Compound; Symmetry; Functional; Remark; Magnetic moment [μB per atom]
Pt2RhSe6; P-31m; r²SCAN; -; 0.0
Mg2Rh10H3; P-3m1; r²SCAN; -; 0.0
MgPtO3; R3c; vdW-DF-cx; -; 0.0
NaTc2As2; I4/mmm; r²SCAN; the magnetic order is undecided; 0.0
RbMn4AsSe3; Cmcm; r2SCAN+rVV10; -; 0.0
Cs2CuAcCl6; Fm-3m; r2SCAN+rVV10; -; 0.0
NbRe; Pm-3m; r²SCAN; -; 0.0
TlAgCdSe2; P2/m; r2SCAN+rVV10; -; 0.0